DFT results

## monoclinic FeCo2S4 (C2/m, No. 12)
DFT (PBEsol) results
longitudinal speed of sound in a polycrystal: 6.308 km/s
transverse speed of sound in a polycrystal: 3.664 km/s
elastic Debye temperature: 515.1 K

## orthorhombic VRu (Imma, No. 74)
DFT (PBEsol) results
longitudinal speed of sound in a polycrystal: 6.658 km/s
transverse speed of sound in a polycrystal: 3.491 km/s
elastic Debye temperature: 493.4 K

## cubic In6Al2O (Fm-3m, No. 225), on the lattice of Sc6Al2O
PET-OMat-S (machine-learned potential) results
longitudinal speed of sound in a polycrystal: 3.786 km/s
transverse speed of sound in a polycrystal: 0.754 km/s
elastic Debye temperature: 95.79 K

## antifluorite Mg2Ge (Fm-3m, No. 225)
PET-OMat-S (machine-learned potential) results
longitudinal speed of sound in a polycrystal: 5.730 km/s
transverse speed of sound in a polycrystal: 3.482 km/s
elastic Debye temperature: 409.0 K
measured: Debye temperature 492 K (single crystal, from elastic constants)

## cubic HfSi5N8 (F-43m, No. 216)
SevenNet-0+D3(BJ) (machine-learned potential) results
longitudinal speed of sound in a polycrystal: 9.061 km/s
transverse speed of sound in a polycrystal: 4.336 km/s
elastic Debye temperature: 693.9 K

## antifluorite Mg2C
PET-OMAD-S (machine-learned potential) results
longitudinal speed of sound in a polycrystal: 8.846 km/s
transverse speed of sound in a polycrystal: 5.489 km/s
elastic Debye temperature: 759.8 K

## cubic PtTi (P213, No. 198), on the lattice of PtAl
PET-OMat-S (machine-learned potential) results
longitudinal speed of sound in a polycrystal: 4.622 km/s
transverse speed of sound in a polycrystal: 1.355 km/s
elastic Debye temperature: 187.2 K

## MgZrNi4 (F-43m)
SevenNet-l3i5 (machine-learned potential) results
longitudinal speed of sound in a polycrystal: 5.791 km/s
transverse speed of sound in a polycrystal: 2.731 km/s
elastic Debye temperature: 384.1 K

## cubic HfZrRuCo (F-43m, No. 216)
MACE-MPA-0 (machine-learned potential) results
longitudinal speed of sound in a polycrystal: 4.636 km/s
transverse speed of sound in a polycrystal: 2.242 km/s
elastic Debye temperature: 293.4 K

## SrCu (Pm-3m)
HSE06 hybrid DFT results
longitudinal speed of sound in a polycrystal: 3.192 km/s
transverse speed of sound in a polycrystal: 1.832 km/s
elastic Debye temperature: 199.0 K

## Ti6Tl2O (Fm-3m)
DFT (PBEsol) results
longitudinal speed of sound in a polycrystal: 5.015 km/s
transverse speed of sound in a polycrystal: 2.504 km/s
elastic Debye temperature: 333.3 K

## rock-salt ScP (Fm-3m, No. 225)
r2SCAN meta-GGA results
longitudinal speed of sound in a polycrystal: 7.627 km/s
transverse speed of sound in a polycrystal: 4.555 km/s
elastic Debye temperature: 563.8 K

## InGa2Al2P5 (C222)
SevenNet-l3i5 (machine-learned potential) results
longitudinal speed of sound in a polycrystal: 5.902 km/s
transverse speed of sound in a polycrystal: 3.301 km/s
elastic Debye temperature: 391.2 K

## Sn3ZrO (Pm-3m)
MACE-MPA-0 (machine-learned potential) results
longitudinal speed of sound in a polycrystal: 5.060 km/s
transverse speed of sound in a polycrystal: 2.282 km/s
elastic Debye temperature: 279.0 K

## cubic Zn2SiSe4 (Fd-3m, No. 227)
optPBE-vdW results
longitudinal speed of sound in a polycrystal: 4.119 km/s
transverse speed of sound in a polycrystal: 1.876 km/s
elastic Debye temperature: 224.1 K

## FeB2 (P6/mmm)
DFT (PBEsol) results
longitudinal speed of sound in a polycrystal: 9.094 km/s
transverse speed of sound in a polycrystal: 4.866 km/s
elastic Debye temperature: 843.8 K

## orthorhombic Ti6CrMn5 (Cmmm, No. 65)
DFT (PBEsol) results
longitudinal speed of sound in a polycrystal: 6.210 km/s
transverse speed of sound in a polycrystal: 3.087 km/s
elastic Debye temperature: 440.1 K

## tetragonal TiTa2Mo (P4/mmm, No. 123)
DFT (PBEsol) results
longitudinal speed of sound in a polycrystal: 4.330 km/s
transverse speed of sound in a polycrystal: 1.715 km/s
elastic Debye temperature: 226.6 K

## L12 Mn3Ge
PET-OMat-S (machine-learned potential) results
longitudinal speed of sound in a polycrystal: 5.646 km/s
transverse speed of sound in a polycrystal: 2.934 km/s
elastic Debye temperature: 424.4 K

## cubic TiNb4Mo (F-43m, No. 216)
PET-OMat-S (machine-learned potential) results
longitudinal speed of sound in a polycrystal: 5.349 km/s
transverse speed of sound in a polycrystal: 2.246 km/s
elastic Debye temperature: 285.5 K

## TiMnIrGe (F-43m)
DFT (PBEsol) results
longitudinal speed of sound in a polycrystal: 5.768 km/s
transverse speed of sound in a polycrystal: 3.042 km/s
elastic Debye temperature: 429.6 K

## tetragonal MnAl2 (P4/mmm, No. 123), on the lattice of MnGa2
optPBE-vdW results
longitudinal speed of sound in a polycrystal: 7.133 km/s
transverse speed of sound in a polycrystal: 4.345 km/s
elastic Debye temperature: 564.5 K

## cubic CoAg7 (Fm-3m, No. 225), on the lattice of CoPd7
PET-OMat-S (machine-learned potential) results
longitudinal speed of sound in a polycrystal: 4.679 km/s
transverse speed of sound in a polycrystal: 2.040 km/s
elastic Debye temperature: 278.8 K

## cubic ordered Zr3Hg0.5Zn0.5 (Pm-3, No. 200)
PET-OMat-S (machine-learned potential) results
longitudinal speed of sound in a polycrystal: 4.670 km/s
transverse speed of sound in a polycrystal: 2.643 km/s
elastic Debye temperature: 315.0 K